DFT results

compound & space group & functional & result \\
\hline
Sr2FeO3F & P4/nmm & r2SCAN+U shifted to the HSE06 gap & refractive index at long wavelengths 1.89; electronic permittivity 3.58; refractive index at 589 nm 1.94; birefringence at long wavelengths 0.068; birefringence at 589 nm 0.089; Abbe number 23 \\
NiCoTeO$_{6}$ & P4$_{2}$nm, #102 & r2SCAN+U & mean Bader charge (Ni) 1.46 e; mean Bader charge (Co) 1.71 e; mean Bader charge (Te) 3.40 e; mean Bader charge (O) -1.09 e \\
BaY2F8 & I-42m & r²SCAN & mean electron mass 0.57 electron masses \\
GdCo$_{4}$B$_{4}$ & P4$_{2}$/nmc, #137 & r²SCAN & field gradient Vzz (Gd) -5.97 ×10²¹ V/m²; field gradient's asymmetry (Gd) 0.00; quadrupole coupling size (Gd) 183 MHz; highest NQR line (Gd) 91.6 MHz; field gradient Vzz (Co) -2.40 ×10²¹ V/m²; field gradient's asymmetry (Co) 0.22 \\
C$_{2}$H$_{2}$BrN$_{3}$ & Pbca, #61 & r2SCAN+rVV10 & mean Bader charge (C) 1.08 e; mean Bader charge (H) 0.36 e; mean Bader charge (N) -0.96 e; mean Bader charge (Br) 0.01 e \\
Ba$_{3}$Ni$_{2}$Zn$_{4}$ & C2/m, #12 & r²SCAN & permittivity at 633 nm (ε1) -6.9; permittivity at 633 nm (ε2) 14 \\
La12Ni6P & Im-3 & r²SCAN & states at the Fermi level per eV per atom of its element (La 5d) 1.23; states at the Fermi level per eV per atom of its element (La 4f) 0.13; states at the Fermi level per eV per atom of its element (Ni 3d) 0.27; states at the Fermi level per eV per atom of its element (P 3p) 0.33 \\
InMo3Se3 & P63/m & r2SCAN+rVV10 & colour CIELAB (L*) 75; colour CIELAB (a*) -2; colour CIELAB (b*) 2; colour CIELAB (C*) 3 \\
orthorhombic tungsten semicarbide & - & r²SCAN & mean Bader charge (W) 0.88 e; mean Bader charge (C) -1.76 e \\
Ba2PaZrO6 & P4/mmm & r²SCAN & reflectance (450 nm) 12 %; reflectance (550 nm) 11 %; reflectance (633 nm) 10 %; reflectance (650 nm) 10 % \\
K$_{2}$ScF$_{5}$ & C2/m, #12 & r²SCAN & electrons per atom (filled shells, K 3p) 6.0; band centre from the valence band top (filled shells, K 3p) -9.21 eV; electrons per atom (filled shells, Sc 3d) 1.1; band centre from the valence band top (filled shells, Sc 3d) -1.67 eV; electrons per atom (filled shells, F 2p) 5.7; band centre from the valence band top (filled shells, F 2p) -0.91 eV \\
Mn$_{3}$Zn$_{5}$ & Cmmm, #65 & r²SCAN & log moment slope with log volume 0.63; hydrostatic bulk modulus 91.3 GPa \\
Ga2 La1 Y1 Zn2 & P$\bar{3}$m1, trigonal & r²SCAN & interband ε2 (0.5 eV) 45; interband ε2 (0.75 eV) 28; interband ε2 (1 eV) 24; interband ε2 (1.25 eV) 29; interband ε2 (1.5 eV) 26; interband ε2 (2 eV) 15 \\
C$_{10}$H$_{12}$CuN$_{8}$O & P$\bar{1}$, #2 & r2SCAN+rVV10 & net moment 0.00 μB per atom \\
C19H13ClO & Pc & r2SCAN+rVV10 & electron density of states mass 7.0 m_e; effective density of conduction states at 300 K 4.6e+20 per cm³; distance to the next conduction band 0.09 eV; hole mass 5.8 m_e; hole density of states mass 5.7 m_e; effective density of valence states at 300 K 3.4e+20 per cm³ \\
Ca2Ni4ZnSn3 & P-4m2 & r²SCAN & plasma frequency 4.45 eV; rms Fermi velocity 4.96 ×10⁵ m/s; resistivity times mean free path 12.7 ×10⁻¹⁶ Ω m²; lowest plasma frequency 3.65 eV; highest plasma frequency 4.81 eV; resistivity times mean free path along best axis 10.6 ×10⁻¹⁶ Ω m² \\